Simulation summary

P impurity diffusion in bulk bcc-Mo was studied in RPBE (remark: the same calculation in r2SCAN missed its lab check), where its Em of the P–vacancy complex on Mo sites equals 1.18 eV and its migration barrier of the P interstitial or interstitialcy equals 0.31 eV.